Within DFT-r2SCAN, transport of a substitutional In atom with an accompanying vacancy on the Ni sublattice along the Σ3 (112)[11̄0] symmetric tilt grain boundary of CsCl-prototype NiAl (remark: not checked against measurements) is found to have a defect segregation energy, E_seg, from the NiAl bulk to the boundary (negative for attraction) of -1.14 eV.